formula	system	theory	remark	result
Si–N bond cleavage in Si(NH₂)₃-N(CH₃)SiH₃ (a cluster model of SiCN) by HF in aqueous solution	associative alternative to the lowest reaction path identified, at 1 M etchant with 3 more explicit waters	ωB97M-V/C-PCM//B3LYP-D4	this method missed its lab check; ωB97M-V's Si-N barriers are far below those from measured etch rates	Gibbs energy barrier at 25 °C (largest rise from the reactants or any minimum reached first) 53.1 kJ/mol
layered hexagonal phase of Al₀.₈₃Sc₀.₁₇N with a gallium cation fraction of 8.33%, constrained to stay flat	fully relaxed Al₃₆Sc₈Ga₄N₄₈ supercell, one special quasi-random structure	r²SCAN+rVV10	-	mean Bader charge of Al 2.52 e; mean Bader charge of Ga 1.71 e; mean Bader charge of Sc 1.88 e; mean Bader charge of N -2.35 e
O⁻ production by DEA to gas-phase COCl₂ with CCl₂ as the neutral fragment	-	CCSD(T)//ωB97X-D3(BJ)	not checked against measurements	thermochemical threshold energy at 0 K 5.70 eV
OH-terminated amorphous SiO₂ (4.1 OH nm⁻²)	tricarbonyl(1,3-cyclohexadiene)ruthenium adsorbed on a full inhibitor layer of bis(dimethylamino)dimethylsilane (bound by SiMe2(NMe2)2 + H* → SiC4H12N* + C2H7N; 2.1 per nm²), less one molecule per cell,, cell footprint 1.45 nm²	transition-state theory on rev-vdW-DF2//r²SCAN+rVV10	not checked against measurements; one patch of a glass that a learned potential made; the reference layer relaxed to a lower form; the slab has a lower form; with estimated vibrations	log10 of the rate constant of molecular desorption in s⁻¹ (150 °C) 11.8
AlCl₃/chlorinated m-HfO₂(1̄11) with 2.3 terminal + 6.9 bridging Cl nm⁻²	intact molecule, surface coverage 0.76 nm^-2	r²SCAN+rVV10	-	net Bader charge on the adsorbate 0.00 e; vacuum level shift on adsorption 0.98 eV
wurtzite AlN with In on 8.33% of the cation sites	(0001) film at -2% biaxial strain, one quasi-random Al44In4N48 cell	DFT-r2SCAN	the same calculation in r2SCAN+rVV10 missed its lab check	optical permittivity perpendicular to c 4.32; optical permittivity along c 4.56
gas-phase reaction Ti(CH3CH(CH3)O)4 → Ti(CH3CH(CH3)O)3(CH3) + CH3CHO	-	transition-state theory on PBE0-D3(BJ) with Lindemann falloff	the same calculation in ωB97M-V missed its lab check on main-group rates	log10 of the rate constant in s⁻¹ (300 °C, in 100 Pa of N2) -8.5
the reaction CH3NH2* → CH3* + NH2* on Al/Co-terminated CoAl(110)	-	harmonic transition-state theory on rev-vdW-DF2	this method missed its lab check on barriers	log10 of the forward rate constant in s⁻¹ (200 °C) -7.0; log10 of the forward rate constant in s⁻¹ (300 °C) -3.4; log10 of the forward rate constant in s⁻¹ (400 °C) -0.9; log10 of the backward rate constant in s⁻¹ (300 °C, per site at unit coverages) -7.9; log10 of the reaction probability per collision from the gas (300 °C) -11.2